* (0001)-oriented α-Al₂O₃ with its surface hydroxylated to 15.3 bridging OH per nm², O atom (in a molecule with no bond to the surface; bonded to C; one of 3 alike) of intact adsorbed tricarbonyl(1,3-cyclohexadiene)ruthenium, coverage 0.73 per nm²: PBEsol ΔSCF on r²SCAN+rVV10 geometries (remark: its lab check passed, but had no case like this) O 1s BE (vs. E_vac of the adsorbate-free surface, one-point calibration to experiment) 538.27 eV, XPS chemical shift of O 1s from the substrate component 3.93 eV
* hydroxylated monoclinic HfO2(001), with 7.6 bridging OH per nm², surface O atom (bonded to H and 2 Hf, and to Zn of the adsorbate; 0.2 Å above the adsorbate-free surface's top heavy atom) beside the adsorbed product of the step O-H* + ZnEt2 → O-ZnEt* + C2H6, coverage 0.95 per nm²: r²SCAN ΔSCF on r²SCAN+rVV10 geometries (remark: its lab check passed, but had no case like this; the product may have lower forms) O 1s BE (vs. E_vac of the adsorbate-free surface, one-point calibration to experiment) 536.97 eV, XPS chemical shift of O 1s from the substrate component 1.67 eV, ΔBE_initial(O 1s) vs. substrate peak 0.68 eV, final-state contribution to the O 1s core-level shift relative to the substrate peak 0.99 eV
* low-cristobalite SiO₂ (101) facet terminated by single silanols at 4.9/nm², O atom (in C9H17N2O3Zr; bonded to 2 O) of the adsorbed product of the step O-Zr(C5H5)(NMe2)2* + O3 → O-Zr(NMe2)2(C5H5O3)* (earlier: ZrCp(NMe2)3 binds at O-H and loses NMe2 as HNMe2), coverage 0.61 per nm²: HSE06 ΔSCF on r²SCAN+rVV10 geometries (remark: its lab check passed, but had no case like this; the product may have lower forms; less sure, as electrons probably drifted into a level that the hole pulls down) O 1s BE (vs. E_vac of the adsorbate-free surface, one-point calibration to experiment) 540.51 eV, XPS chemical shift of O 1s from the substrate component 2.56 eV
* hydroxylated (111)-oriented slab of bixbyite Y₂O₃ with 3.1 bridged OH groups per nm², O atom (in C2H3O2; bonded to C, and to Y of the surface) of reacted acetic acid (split into C2H3O2 (on Y) and H (on O)), coverage 0.52 per nm²: HSE06 ΔSCF on r²SCAN+rVV10 geometries (remark: its lab check passed, but had no case like this; other products may be lower) O 1s BE (vs. E_vac of the adsorbate-free surface, one-point calibration to experiment) 536.02 eV, XPS chemical shift of O 1s from the substrate component 3.21 eV